Computed values

When the gas-phase dissociative ionization e⁻ + MoO2H(iPr-amd) → Mo(O)H(iPr-amd) + O⁺ + 2 e⁻ (iPr-amd: N,N'-diisopropylacetamidinato) is calculated with PBE0-D3(BJ)//ωB97X-D3(BJ) (remark: not checked against measurements; a ground state's spin is unsure), the 0 K thermochemical limit for the reaction is 19.96 eV. When Ir on Al's site in Ga7AlAs8 [F-43m] (an ordered alloy, with the pure elements as reservoirs) is calculated with DFT-HSE06 (remark: a hybrid suits this metal reservoir poorly; not checked against measurements), the charge-state +2 formation energy (EF at the VB maximum) is 2.03 eV and the charge-state -1 formation energy (EF at the VB maximum) is 3.71 eV. We ran r2SCAN+rVV10 on zinc blende AlN with Li on 2.08% of the cation sites and Ti on 4.17% of the cation sites (stress-free, one quasi-random Al45Ti2LiN48 cell) and found that its effective CN of Al is 4.0, its mean bond distance of Al to its bonded neighbours is 1.890 Å, its effective CN of Li is 4.0, its mean bond distance of Li to its bonded neighbours is 2.031 Å, its effective CN of Ti is 4.0 and its mean bond distance of Ti to its bonded neighbours is 1.915 Å. We ran binary-encounter-Bethe (BEB) theory on G0W0 levels//ωB97X-D3(BJ) on gaseous SiCl(OEt) (name: chloro(ethoxo)silicon) (remark: not checked against measurements) and found that its Maxwellian-averaged ionization rate coefficient at an electron temperature of 2 eV is 3.2e-16 m³/s, its Maxwellian-averaged ionization rate coefficient at an electron temperature of 3 eV is 2.7e-15 m³/s, its Maxwellian-averaged ionization rate coefficient at an electron temperature of 5 eV is 1.8e-14 m³/s and its Maxwellian-averaged ionization rate coefficient at an electron temperature of 10 eV is 9.7e-14 m³/s. We ran PBEsol on HSE06 geometries on Ca at the Al position next to Ca at the Al position (Ca_Al–Ca_Al) in wurtzite aluminum nitride (charge 0, spin 1, about C1 symmetry, nucleus: Ca with 4 N at 2.18 to 2.25 Å, part of the defect, 2.21 Å from the atom with the most spin) (remark: the isotropic part lacks core polarization) and found that its isotropic ⁴³Ca hyperfine coupling a is 1.50 MHz and its anisotropic ⁴³Ca hyperfine constant b (A∥ = a + 2b) is -4.36 MHz. When the first transition state in the aqueous cleavage of the B-O bond of B(OH)2-OSi(OH)3 (a cluster model of borosilicate glass) by water (4 further explicit waters, in pure water, associative path; at this point: B-O forms) is calculated with B3LYP-D4/C-PCM, the r(B–O_leaving) is 1.389 Å, the magnitude of the imaginary frequency ν‡ is 219 cm^-1, the bond-forming B–O distance is 2.053 Å and the bond angle between the attacking and departing groups is 102 deg. When N2O adsorbed on the Mo(110) surface precovered with 10.7 × 10^14 CO/cm² (1.12 nm² surface supercell) is calculated with rev-vdW-DF2 (remark: an adsorbed state may be short-lived), the net adsorbate charge (Bader partitioning of the electron density) is -1.51 e, the Δφ on adsorption is 0.04 eV and the maximum harmonic vibrational wavenumber of the adsorbate is 1136 cm^-1. When gaseous WOF4(OMe2) (name: (dimethyl ether)tetrafluorooxotungsten) is calculated with G0W0@ωB97X-D3(BJ)//ωB97X-D3(BJ) (remark: not checked against measurements), the BE of occupied level 7 (levels counted from the highest, degeneracies grouped) is 14.9 eV, the BE of occupied level 8 (levels counted from the highest, degeneracies grouped) is 15.0 eV, the BE of occupied level 9 (levels counted from the highest, degeneracies grouped) is 15.2 eV, the BE of occupied level 10 (levels counted from the highest, degeneracies grouped) is 15.4 eV, the BE of occupied level 11 (levels counted from the highest, degeneracies grouped) is 15.5 eV and the BE of occupied level 12 (levels counted from the highest, degeneracies grouped) is 16.6 eV. We ran RPBE on r2SCAN geometries on vanadium at the Al position in cubic nickel monoaluminide (NiAl) [Pm-3m] (remark: not checked against measurements) and found that its heat of solution of vanadium (references: bulk V and bulk Al) is 1.21 eV. We ran ωB97X-D3(BJ) on gaseous Mg(OH)(acac)⁻ (doublet, anion of: (acetylacetonato)(hydroxo)magnesium) and found that its charge on the Mg atom from Hirshfeld population analysis (HPA) is 0.59 e, its Hirshfeld charge on the hydroxyl group is -0.46 e, its Hirshfeld charge on the acac ligand is -1.13 e, its Hirshfeld spin population on the Mg atom is 0.02, its Hirshfeld spin population of the OH ligand is 0.00 and its Hirshfeld spin population on the acac ligand is 0.98. We ran r2SCAN-D4//ωB97X-D3(BJ) on the gas-phase abstraction Cu(acac)2 + O → Cu(CH3C(O)CHC(CH2)O)(acac) + OH (acac: acetylacetonate) (remark: the same calculation in ωB97M-V missed its lab check on activation energies) and found that its activation enthalpy ΔH‡ at 298 K (quartet pathway, relative to isolated reactants) is -26.1 kJ mol⁻¹. When Hf on Si's site next to interstitial Li in α-quartz SiO2 [P3221] (charge 0, spin 1/2, about C2 symmetry, nucleus: Li with 4 O at 1.82 to 1.98 Å and 1 Si at 2.57 Å, part of the defect, 2.9 Å from the atom with the most spin) is calculated with PBEsol on HSE06 geometries (remark: this charge is never the stable one), the a_iso(⁷Li) is 12.4 MHz, the axial component b of the ⁷Li hyperfine tensor (A∥ = A_iso + 2b) is 0.55 MHz, the CQ(⁷Li) is -0.14 MHz and the local spin population from Voronoi analysis is 0.010 electrons.